Within revPBE, a two-dimensional (2D) nanosheet of S4SnZr (P2/m, monoclinic) (1L) is found to have an ionization energy of 6.43 eV.